At the detailed balance with unit sticking on rev-vdW-DF2 level, adsorbed MoOI2 on Mo(321) (remark: this method missed its lab check on binding energies; a bond is so stretched that an adsorbate may be little more than its pieces; some starts fell apart, so it may be short-lived) shows a base-10 logarithm of the desorption rate constant in s⁻¹ at 200 °C of -59.8, a base-10 logarithm of the desorption rate constant in s⁻¹ at 300 °C of -46.1 and a base-10 logarithm of the desorption rate constant in s⁻¹ at 400 °C of -36.5. According to detailed balance with unit sticking on RPBE//rev-vdW-DF2, adsorbed O2 on the Mo–Si-terminated t-MoSi2(110) surface (t = tetragonal) (remark: the same calculation in rev-vdW-DF2 missed its lab check on binding energies; some starts fell apart, so it may be short-lived) has a base-10 logarithm of the desorption rate constant in s⁻¹ at 200 °C of -5.0, a base-10 logarithm of the desorption rate constant in s⁻¹ at 300 °C of -1.3 and a base-10 logarithm of the desorption rate constant in s⁻¹ at 400 °C of 1.4.